DFT results

With r²SCAN+rVV10 shifted to the HSE06 gap, we obtain for K2PbZnCl6 (space group R-3) an onset of direct absorption at 1 per μm of 4.64 eV, a calculated onset above band gap of 0.55 eV, an onset of direct absorption at 10 per μm of 4.67 eV, a direct absorption at 589 nm of 0.00 per μm and an efficiency of an ideal solar cell 0.5 μm thick by direct absorption of 0.0 %.